First-principles data

Compound & System & Method & Remark & Thermochemical threshold energy at 0 K [eV] \\
\hline
the gas-phase dissociative ionization e⁻ + InH2(OiPr) → InH2⁺ + OiPr + 2 e⁻ & - & B2GP-PLYP-D3(BJ)//ωB97X-D3(BJ) & not checked against measurements & 10.13 \\
dissociative electron attachment to gas-phase LaF2 yielding F⁻ and LaF & - & CCSD(T)//ωB97X-D3(BJ) & not checked against measurements & 3.22 \\
the gas-phase dissociative electron attachment e⁻ + AlMe2(OH2) → AlMe(OH2)⁻ (as loosely held pieces) + CH3 & - & B2GP-PLYP-D3(BJ)//ωB97X-D3(BJ) & not checked against measurements & 2.10 \\
gas-phase dissociative attachment (e + Y(SH)3 → SH + Y(SH)2⁻) & - & CCSD(T)//ωB97X-D3(BJ) & not checked against measurements & 2.47 \\
ion-pair production in the gas phase (e + W(CO)5(N2) → N2⁺ + W(CO)5⁻ + e) & - & PBE0-D3(BJ)//ωB97X-D3(BJ) & not checked against measurements & 14.55 \\
CHBrI⁺ + Cl + 2e⁻ channel in electron ionization of gaseous CHClBrI & - & ωB97M-V//ωB97X-D3(BJ) & - & 11.11 \\
gas-phase ion-pair formation e⁻ + HfCpMe2 → HfCpMe⁺ + CH3⁻ + e⁻ & - & CCSD(T)//ωB97X-D3(BJ) & not checked against measurements & 9.13 \\
gas-phase dissociative ionization e⁻ + AlHMe → AlH⁺ + CH3 + 2 e⁻ & - & B2GP-PLYP-D3(BJ)//ωB97X-D3(BJ) & not checked against measurements & 10.05 \\
the gas-phase dissociative ionization e⁻ + MoO2(Me-amd) → MoO(Me-amd)⁺ + O + 2 e⁻ & Me-amd: N,N'-dimethylacetamidinato & ωB97M-V//ωB97X-D3(BJ) & not checked against measurements & 12.97 \\
SiF2(OAc)⁺ + F + 2e⁻ channel in electron ionization of gaseous SiF3(OAc) & - & B2GP-PLYP-D3(BJ)//ωB97X-D3(BJ) & not checked against measurements & 13.41 \\
dissociative ionization of gaseous AlH2(AsH3) to AlH2⁺ + AsH3 + 2e⁻ by electron impact & - & B2GP-PLYP-D3(BJ)//ωB97X-D3(BJ) & not checked against measurements & 7.50 \\
gas-phase ion-pair formation e⁻ + Hdmap → dmap⁺ (rearranged) + H⁻ + e⁻ & parent molecule: 1-dimethylamino-2-propanol, dmap: 1-dimethylamino-2-propoxyl radical & r²SCAN-D4//ωB97X-D3(BJ) & not checked against measurements & 8.51 \\
reaction PtI4(g) + e⁻ → PtI3⁺(g, rearranged) + I⁻(g) + e⁻ & - & ωB97M-V//ωB97X-D3(BJ) & not checked against measurements; a ground state's spin is unsure & 6.70 \\
NbO2⁺ + OH⁻ channel in the electron-impact ion-pair dissociation of gas-phase NbO2(OH) & - & PBE0-D3(BJ)//ωB97X-D3(BJ) & not checked against measurements & 11.13 \\
Ni–H bond cleavage on electron attachment to gas-phase NiH giving H⁻ and neutral Ni & - & PBE0-D3(BJ)//ωB97X-D3(BJ) & not checked against measurements; the double hybrid and the other functionals disagree & 2.10 \\
dissociative electron attachment to gas-phase GaH2(PH3) yielding H⁻ and GaH(PH3) & - & PBE0-D3(BJ)//ωB97X-D3(BJ) & not checked against measurements & 1.34 \\